Crystal	Case	Theory	Remark	Result
clean (0001) facet of Ru	reaction Hf(NMe2)4 → C8H23HfN4* + H* (by C-H scission; Hf(NMe2)4 = tetrakis(dimethylamido)hafnium) at a full inhibitor layer of CF3C2H4SH (bound by CF3C2H4SH → C3H4SF3* + ½ H2; 5.7 per nm²), less one molecule per cell,, 1.57 nm² surface unit cell, gas-phase pressure of 10 Pa	transition-state theory on rev-vdW-DF2//r2SCAN+rVV10	not checked against measurements; a product has no bond to the surface, and might desorb; an unconfirmed saddle; assumes that the H is carried off; the reference layer relaxed to a lower form; with estimated vibrations	common logarithm of the net per-site reaction rate in s⁻¹ at 150 °C, competition from other reactions ignored -23.9; common logarithm of the net per-site reaction rate in s⁻¹ at 250 °C, competition from other reactions ignored -20.6; common logarithm of the net per-site reaction rate in s⁻¹ at 350 °C, competition from other reactions ignored -18.3
α-cristobalite SiO₂(101) with a surface NH₂ density of 4.9 nm⁻²	reaction N-H* + Ru(tmm)(CO)3 → N-Ru(CO)3(tmm·H)* (Ru(tmm)(CO)3 = tricarbonyl(trimethylenemethane)ruthenium), 1.63 nm² surface unit cell, gas-phase pressure of 10 Pa	transition-state theory on r2SCAN+rVV10	this method missed its lab check on sticking probabilities; a lower path may exist; the product can fall back, so it assumes a further step that takes 1 s; the slab has a lower form; the surface is metastable, as it has a lower form; with estimated vibrations	common logarithm of the net per-site reaction rate in s⁻¹ at 150 °C, competition from other reactions ignored -10.9; common logarithm of the net per-site reaction rate in s⁻¹ at 250 °C, competition from other reactions ignored -11.4; common logarithm of the net per-site reaction rate in s⁻¹ at 350 °C, competition from other reactions ignored -11.8; common logarithm of the net per-site reaction rate in s⁻¹ at 450 °C, competition from other reactions ignored -12.1
amorphous HfO2 with 6.7 OH per nm²	reaction Ge2H6 → GeH3* + GeH3*, 1.19 nm² cell, gas at 10 Pa	transition-state theory on ωB97M-V//r2SCAN+rVV10	r2SCAN+rVV10 missed its lab check on sticking probabilities; a lower path may exist; one patch of a glass that a learned potential made; the product can fall back, so it assumes a further step that takes 1 s; with estimated vibrations	common logarithm of the net per-site reaction rate in s⁻¹ at 150 °C, competition from other reactions ignored -12.8; common logarithm of the net per-site reaction rate in s⁻¹ at 250 °C, competition from other reactions ignored -12.9; common logarithm of the net per-site reaction rate in s⁻¹ at 350 °C, competition from other reactions ignored -12.9; common logarithm of the net per-site reaction rate in s⁻¹ at 450 °C, competition from other reactions ignored -12.9
clean (110) facet of W	reaction Hf(NMe2)4 → Hf(NMe2)3* + NMe2* (Hf(NMe2)4 = tetrakis(dimethylamido)hafnium) at a full inhibitor layer of CF3C2H4SH (bound by CF3C2H4SH → C3H4SF3* + ½ H2; 6.1 per nm²), 1.48 nm² surface unit cell, gas-phase pressure of 10 Pa	transition-state theory on optB88-vdW//r2SCAN+rVV10	not checked against measurements; a surface atom is drawn up, over an unknown barrier; from a constrained structure, not a true saddle; the final products' energy is unknown; with estimated vibrations	common logarithm of the net per-site reaction rate in s⁻¹ at 150 °C, competition from other reactions ignored -113.1; common logarithm of the net per-site reaction rate in s⁻¹ at 250 °C, competition from other reactions ignored -92.8; common logarithm of the net per-site reaction rate in s⁻¹ at 350 °C, competition from other reactions ignored -79.0
clean (111) facet of Cu	reaction [C4H2S]H* + RuO4 → [C4H2S]ORuO2(OH)* at a full inhibitor layer of thiophene (bound by thiophene → C4H3S* + ½ H2; 4.7 per nm²), 1.48 nm² surface unit cell, gas-phase pressure of 10 Pa	transition-state theory on optB88-vdW//r2SCAN+rVV10	not checked against measurements; the adsorbed precursor is ionized, so this holds only at about one per cell; with estimated vibrations	common logarithm of the net per-site reaction rate in s⁻¹ at 150 °C, competition from other reactions ignored 2.8; common logarithm of the net per-site reaction rate in s⁻¹ at 250 °C, competition from other reactions ignored 2.3; common logarithm of the net per-site reaction rate in s⁻¹ at 350 °C, competition from other reactions ignored 1.2
bare TiN(100) slab	reaction [C4H9S]* + LaCp3 → C5H5* + [C4H9S]La(C5H5)2 (LaCp3 = tris(cyclopentadienyl)lanthanum) at a full inhibitor layer of butanethiol (bound by BuSH → C4H9S* + ½ H2; 5.6 per nm²), less one molecule per cell,, 1.78 nm² surface unit cell, gas-phase pressure of 10 Pa	transition-state theory on rev-vdW-DF2//r2SCAN+rVV10	not checked against measurements; from a constrained structure, not a true saddle; in the adsorbed product the ligand only bridges to the surface; other bonds change too; the reference layer relaxed to a lower form; the separated products may be too high; the top may be a constrained point on the way into the layer; with estimated vibrations	common logarithm of the net per-site reaction rate in s⁻¹ at 150 °C, competition from other reactions ignored -16.5; common logarithm of the net per-site reaction rate in s⁻¹ at 250 °C, competition from other reactions ignored -13.5; common logarithm of the net per-site reaction rate in s⁻¹ at 350 °C, competition from other reactions ignored -11.5